Calculated properties

At the DD-PBE0 on HSE06 geometries level, the Nb_Hf-O_i complex in baddeleyite-type HfO2 (charge -2, spin 1/2, about C1 symmetry, nucleus: Hf with 8 O at 2.07 to 2.53 Å, 3.37 Å from the atom with the most spin) (remark: hardly checked against measurements for such a metal; the isotropic part lacks core polarization) shows a ¹⁷⁷Hf isotropic hyperfine parameter a_iso of 21.4 MHz and a dipolar ¹⁷⁷Hf hyperfine coupling constant T (A∥ = a_iso + 2T) of -0.41 MHz.